| formula | method | remark | result |
|---|---|---|---|
| AlGa3N4(010) (Cm) [wurtzite (11-20)]/MgAl2O4(111) (Fd-3m) interface | r2SCAN+rVV10 | - | work of separation 2.18 J/m^2; smallest cross-interface atomic separation 1.79 angstrom; dipole potential step across the interface 2.14 eV |
| ScVO4(100) (I41/amd)/LuVO4(100) (I41/amd) interface | r2SCAN+rVV10 | - | work of separation 1.71 J/m^2; smallest cross-interface atomic separation 2.13 angstrom; dipole potential step across the interface 0.235 eV |
| Rh(100) (Fm-3m)/ScS(100) (Fm-3m) interface | r2SCAN+rVV10 | - | work of separation 3.06 J/m^2; smallest cross-interface atomic separation 2.34 angstrom; ΔΦ (film relative to the substrate) 2.43 eV |
| CaCO3(21-34) (R-3c)/Y6WO12(10-11) (R-3) interface, coincidence cell 2 | r2SCAN+rVV10 | - | work of separation 1.81 J/m^2; smallest cross-interface atomic separation 2.19 angstrom; dipole potential step across the interface 0.397 eV |
| ZrO2(100) (P42/nmc)/MgF2(110) (P42/mnm) interface | r2SCAN+rVV10 | - | work of separation 0.934 J/m^2; smallest cross-interface atomic separation 2.04 angstrom; dipole potential step across the interface -1.14 eV |
| V(110) (Im-3m)/ZnSe(100) (F-43m) interface | r2SCAN+rVV10 | this method failed a lab check: work of separation | work of separation 2.27 J/m^2 |
| NaBr(100) (Fm-3m)/MgSiAs2(001) (I-42d) interface | r2SCAN+rVV10 | - | work of separation 0.265 J/m^2; smallest cross-interface atomic separation 2.78 angstrom; dipole potential step across the interface -1.96 eV |
| Fm-3m TiC(100) on P63/mmc Co(0001) | r2SCAN+rVV10 | - | work of separation 3.18 J/m^2; smallest cross-interface atomic separation 2.08 angstrom; ΔΦ (film relative to the substrate) -0.523 eV |
| TiN(001) on In2O3(0001) (corundum structure) | r2SCAN+rVV10 | this method failed a lab check: a work of adhesion's change between two substrates | work of separation 1.31 J/m^2; work of adhesion (limited to the metal's work of cohesion) 1.31 J/m^2; Young–Dupré contact angle 105 deg |
| ZnCl2(010) (Pna21)/KCl(100) (Fm-3m) interface | r2SCAN+rVV10 | - | work of separation 0.405 J/m^2; smallest cross-interface atomic separation 2.40 angstrom; dipole potential step across the interface 2.71 eV |
| MnAs(10-10) (P63/mmc)/NaBr(100) (Fm-3m) interface | r2SCAN+rVV10 | this method failed a lab check: work of separation | work of separation 0.207 J/m^2 |
| In(110) (I4/mmm)/SnO2(100) (P42/mnm) interface, coincidence cell 3 | r2SCAN+rVV10 | this method failed a lab check: work of separation | work of separation 1.02 J/m^2 |